First-principles data

According to rev-vdW-DF2, CFO on Co(0001) has a shortest O–Co bond length between adsorbate and surface of 2.06 angstrom, a shortest C–Co bond length between adsorbate and surface of 1.86 angstrom, an O–C bond distance in the adsorbate of 1.25 angstrom and a C–F bond distance in the adsorbate of 1.36 angstrom.